{"compound": "Suzuki-type Li₆MgBr₈", "system": "metal: Li", "method": "r2SCAN+rVV10", "reductive stability limit versus lithium metal [V]": 0.90, "Q_red (first step, Li uptake) [mAh/g]": 76, "oxidative stability limit versus lithium [V]": 3.47, "first-step Li extraction capacity [mAh/g]": 152}